Computed values

Crystal  Symmetry  System  Theory  Result
Ba2PdPtH6  I4/mmm  -  HSE06  magnetization M 0.00 μB per atom
orthorhombic SrMg2Pt  Cmcm  -  r²SCAN  flat-surface absorptance averaged over the solar spectrum 34 %; Q_LSP (−ε′/ε″) at 633 nm 0.96; reflectivity R(λ = 633 nm) 65 %; visible light transmittance of a film 10 nm thick 41 %; polarization contrast in reflectance at 633 nm 18 points; mean imaginary relative permittivity ε″ due to interband transitions in the 800–2500 nm range 32.2
tetragonal SrCdTlH  P4/nmm  -  rev-vdW-DF2  volume 22.9 Å³ per atom
hexagonal Ra3Pd2PtCd3  P-62m  -  r²SCAN  ρ_calc 9.19 g/cm³; energy relative to the most stable decomposition products 51 meV per atom; atomisation energy per atom 2.86 eV atom⁻¹; DOS at EF 0.31 per eV per atom
Zr2N  I41/amd  -  r²SCAN  electrical resistivity due to phonon scattering at room temperature in the direction of highest conductivity, calculated with r²SCAN 44.61 μΩ cm; resistivity ratio of the least conductive to the most conductive direction at the r2SCAN level 1.05; Ziman resistivity ρe-ph at T = 77 K (r²SCAN) 5.89 μΩ cm; r2SCAN phonon-limited TCR at room temperature 0.40 % per K; Drude mean free time of electrons at room temperature from the r2SCAN functional 10.0 fs; r2SCAN plasma frequency 3.26 eV
hexagonal CaPdAs  P-6m2  -  r²SCAN  volume 21.2 Å³ per atom
D022 TaGa3  -  wavelength: 633, thickness: 10  PBE  colour coordinate b* -5; metric chroma (C*) 5; flat-surface absorptance averaged over the solar spectrum 44 %; visible light transmittance of a 10 nm thick film 10 %; spectral width of the hyperbolic region 0.00 eV
orthorhombic lithium metaborate  Pca21  -  r²SCAN  magnetization M 0.00 μB per atom